Simulation summary

Task: estimate the RPBE//rev-vdW-DF2 result for the reaction Mo(C6H6)* → Mo* + C6H6* on Mo(110) precovered with 4.5 CN per nm² (1.12 nm² of surface per periodic cell) (remark: the layer rearranges into a higher form than its reference, and a lower one may exist; the clean surface was searched harder than the layer; only an estimate, as no saddle converged; it binds differently on the clean surface).
Answer: difference in gas-referenced transition-state energy between the covered and clean surfaces (covered − clean) 1.77 eV

Q: What does PBEsol ΔSCF on r2SCAN+rVV10 geometries give for an O atom (in C4H13HfN2O; bonded to H and Hf) of the adsorbed product of the step O-Hf(NMe2)3* + H2O → O-Hf(NMe2)2(OH)* + HNMe2 (earlier: Hf(NMe2)4 binds at O-H and loses NMe2 as HNMe2) on hydroxylated monoclinic HfO₂(1̄11) surface (2.3 terminal OH/nm², 2.3 bridging OH/nm²) (areal coverage of 0.76 per square nanometer) (remark: not checked against measurements; the product may have lower forms)?
A: The shift in O 1s core ionisation energy relative to oxygen attached to 2 H in H₂O gas is -3.17 eV.

Task: estimate the transition-state theory on optB88-vdW//r2SCAN+rVV10 result for isopropoxodimethylaluminium adsorbed on a full inhibitor layer of acetic acid (bound by AcOH → C2H3O2* + ½ H2; 6.7 per nm²) on pristine Cu(111) (1.48 nm² supercell, gas pressure 10 Pa) (remark: not checked against measurements; the inhibitors move aside, over an unknown barrier; with estimated vibrations).
Answer: log10 of the equilibrium fractional coverage by the intact molecule at 250 °C, ignoring reactions -8.2

Task: estimate the PW6B95-D3(BJ)//ωB97X-D3(BJ) result for the exchange reaction WOF₄(g) + Al(CH₃)₃(g) → WO(CH₃)F₃(g) + Al(CH₃)₂F(g) (remark: not checked against measurements).
Answer: TS enthalpy at 298 K relative to separated reactants (singlet pathway, step 2 of 2) -48.6 kJ mol⁻¹

Q: What does r2SCAN give for a Zn atom (neighbours O at 1.95, 1.96, 1.98 and 2.00 Å; nearest metal Zn at 2.75 Å; 4.33 Å from the defect) at an O vacancy (charge +1; the missing O was bonded to 1 Ga and 3 Zn; nearest metals Ga at 1.7 Å, Zn at 1.8 Å, Zn at 2.8 Å, Zn at 2.8 Å and Zn at 3.1 Å) in amorphous Ga-Zn-O with Ga:Zn = 1:5 (remark: a learned potential made the glass; this form is never the stable one in HSE06)?
A: The s-orbital spin population in the atom's PAW sphere is 0.003 electrons, the p contribution to the atom's net spin in its projector augmented-wave (PAW) sphere is 0.004 electrons and the local d spin magnetization in the PAW sphere is 0.003 electrons.

Q: What does HSE06 on r2SCAN geometries give for an O atom (bonded to 2 In and 1 Ga at 1.83 to 2.10 Å) in amorphous InGaZnO4 (defect-free, quenched sample 6) (remark: such values missed their lab check; a learned potential made the glass)?
A: The C_Q(¹⁷O) is 4.25 MHz.

Task: estimate the ωB97M-V//ωB97X-D3(BJ) result for I loss from GeBr₃I⁺ to give GeBr₃⁺ in the gas phase (remark: not checked against measurements).
Answer: energy of dissociation at 0 K 0.72 eV

Q: What does transition-state theory on HSE06-D3(BJ)//r2SCAN+rVV10 give for the reaction BuSH → SBu* + H* (by S-H scission, opening one of the surface's Si-O bonds; BuSH = butanethiol) on SiO₂(101) (α-cristobalite, OCH₃ coverage 4.9 nm⁻²) (1.63 nm² supercell, gas pressure 10 Pa) (remark: r2SCAN+rVV10 missed its lab check on sticking probabilities; with estimated vibrations)?
A: The log10(k/s⁻¹) from the adsorbed state at 250 °C is -8.3.